Calculated properties

Within SevenNet-0 (machine-learned potential), ScCuFe2S4 (P4/mmm) is found to have an enthalpy of formation of -0.49 eV/atom.

AgCuPtSn (F-43m) was studied in PET-OMat-S (machine-learned potential), where its enthalpy of formation equals -0.12 eV/atom.

thortveitite-type Cd2As2O7 (C2/m) was studied in revPBE+D3(BJ), where its enthalpy of formation equals -0.98 eV/atom.

VW2Mo3C6 (P3m1) was studied in PBEsol, where its enthalpy of formation equals -0.24 eV/atom.

tetragonal ordered Sc0.5Al0.5BN2 (P-42m) was studied in SevenNet-l3i5+D3(BJ) (machine-learned potential), where its enthalpy of formation equals -0.93 eV/atom.

Sc3Al2GaN6 (C2/m) was studied in r2SCAN (remark: doubtful: it includes the strain energy of another functional's geometry), where its enthalpy of formation equals -1.45 eV/atom.

Within PBE, orthorhombic Nb1 Ni1 P1 (Pnma) is found to have an enthalpy of formation of -0.85 eV/atom.

Within PBE, monoclinic ordered Ga0.5Al0.5Sb (Cm) is found to have an enthalpy of formation of -0.16 eV/atom.

LaCoAs (P63/mmc) was studied in PBE, where its enthalpy of formation equals -0.86 eV/atom.

Within RPBE, orthorhombic Ge2 La3 N3 O4 (Immm) is found to have an enthalpy of formation of -1.66 eV/atom.

monoclinic Pt1 Se4 Zr1 (C2/m) was studied in PBE+D3(BJ), where its enthalpy of formation equals -0.75 eV/atom.

monoclinic N4 Nb1 Ti2 V1 (C2/m) was studied in MACE-MPA-0 (machine-learned potential), where its enthalpy of formation equals -1.38 eV/atom.

Within PET-OMat-S (machine-learned potential), hexagonal Pd3 Si2 (P-6m2) is found to have an enthalpy of formation of -0.38 eV/atom.

Within PBEsol, monoclinic ordered NiSi0.75Ge0.25 (Pm) is found to have an enthalpy of formation of -0.53 eV/atom.

IrPS (Pmn21) was studied in PBE (remark: doubtful: it includes the strain energy of another functional's geometry), where its enthalpy of formation equals -0.70 eV/atom.

Within PBE, tetragonal Ag1 Al4 Cu1 (P4/mmm) is found to have an enthalpy of formation of 0.07 eV/atom.

orthorhombic S5 Ta2 (Cmmm) was studied in WC (remark: doubtful: it includes the strain energy of another functional's geometry), where its enthalpy of formation equals -0.67 eV/atom.

Within PET-MAD-S 1.6 (machine-learned potential), orthorhombic Al2 B3 N8 Sc3 (Pmm2) (remark: doubtful: it includes the strain energy of another functional's geometry) is found to have an enthalpy of formation of -0.87 eV/atom.

orthorhombic Ge1 O8 Zr3 (Pmmm) was studied in r2SCAN, where its enthalpy of formation equals -3.18 eV/atom.

Within PET-OMat-S (machine-learned potential), RhCo (P-3m1) is found to have an enthalpy of formation of 0.07 eV/atom.

trigonal ordered Mg0.5Zn0.5O (P3m1) was studied in revPBE, where its enthalpy of formation equals -2.08 eV/atom.

Within PBE, orthorhombic ordered Al0.5Ga0.5P0.5As0.5 (I212121) (remark: doubtful: it includes the strain energy of another functional's geometry) is found to have an enthalpy of formation of -0.45 eV/atom.

As measured, Mn1 S1 (cubic) has a formation enthalpy of -214.2 kJ/mol, or -1.11 eV/atom (298 K). hexagonal Mn1 S1 (P63/mmc) was studied in SevenNet-0 (machine-learned potential), where its enthalpy of formation equals -0.52 eV/atom.

Within PBEsol, rhombohedral Cl3 Cs1 Mg1 (R-3m) is found to have an enthalpy of formation of -2.04 eV/atom.